First-principles data

Calculations on FeKCl4 (space group P21/c) with DFT (PBEsol) (remark: doubtful) yield an effective mass of electrons of 5.46 mₑ.

Calculations on WLiRbO4 (space group I-4) with SG4 yield an effective mass of electrons of 0.66 mₑ.

With HSE06 hybrid DFT, we obtain for PbCl2F (space group I4/mmm) an effective mass of electrons of 0.29 mₑ.

Calculations on a 2D sheet of PtMn3S8 (space group R-3m) (2 layers) with HISS yield an effective mass of electrons of 0.45 mₑ.